DFT results

Task: estimate the RPBE result for V solute atom at the [1-10]-axis Σ3 symmetric tilt CSL boundary on the (112) plane of bcc Mo (one solute atom per 0.73 nm²) (remark: the same calculation in r2SCAN missed its lab check).
Answer: segregation energy from a substitutional site in bulk Mo (negative if bound) (most stable site) 0.10 eV